First-principles data

Task: estimate the ωB97M-V//PBE0-D3(BJ) result for the gas-phase reaction La(iPr-fmd)3 + NH3 → La(NH2)(iPr-fmd)2 + HiPr-fmd (iPr-fmd: N,N'-diisopropylformamidinato) (remark: not checked against measurements; the saddle lies below the separated products; the barrier from the reactants' complex may be much higher).
Answer: enthalpy of activation at 298 K (one step, relative to separated reactants) 0.5 kJ/mol, one-step Gibbs activation energy at 298 K and 1 bar with respect to the free reactants 48 kJ/mol, one-step Gibbs activation energy at 500 K and 1 bar with respect to the free reactants 80 kJ/mol and one-step Gibbs activation energy at 700 K and 1 bar with respect to the free reactants 110 kJ/mol

Task: estimate the r2SCAN-D4//ωB97X-D3(BJ) result for the gas-phase reaction MoH2Cp2 + Si(NH2)4 → MoH2(NHSi(NH2)3)Cp + CpH (second reactant: a molecular model of an amino group; surface modeled: silicon nitride) (remark: not checked against measurements; another of the model's groups binds in the highest saddle, which may lie too low).
Answer: activation enthalpy at 298 K relative to the separated reactants on the singlet surface 147.1 kJ/mol

Q: What does PBE0-D3(BJ)//ωB97X-D3(BJ) give for the oxidative addition reaction NiCl₂ + H₂O → NiH(OH)Cl₂ in the gas phase (remark: the same calculation in ωB97M-V missed its lab check on activation energies)?
A: The enthalpy of activation at 298 K (triplet pathway, from separated reactants) is 295.4 kJ/mol.

Q: What does ωB97M-V//PBE0-D3(BJ) give for the gas-phase reaction SiMe(NMe2)3 + HF → SiF(NMe2)3 + CH4 (remark: not checked against measurements; the barrier from the reactants' complex may be much higher)?
A: The enthalpy of activation at 298 K (one step, relative to separated reactants) is 143.8 kJ/mol, the one-step Gibbs activation energy at 298 K and 1 bar with respect to the free reactants is 192 kJ/mol, the one-step Gibbs activation energy at 500 K and 1 bar with respect to the free reactants is 225 kJ/mol and the one-step Gibbs activation energy at 700 K and 1 bar with respect to the free reactants is 257 kJ/mol.